Computed values

[AFQMC on cohesion (with the RPA's size correction)] AlPO4 in P2_1: E_coh (AFQMC) = 5.879 eV/atom, correlation share of E_coh = 32 %
[AFQMC on cohesion (with the RPA's size correction)] HgMgSi2As4 in I-4: E_coh (AFQMC) = 3.151 eV/atom, correlation share of E_coh = 52 %
[AFQMC on cohesion (with the RPA's size correction)] BaMg2P2 in P-3m1: E_coh (AFQMC) = 3.565 eV/atom, correlation share of E_coh = 39 %
[AFQMC on cohesion (with the RPA's size correction)] MgInAlS4 in I-4: E_coh (AFQMC) = 4.075 eV/atom, correlation share of E_coh = 34 %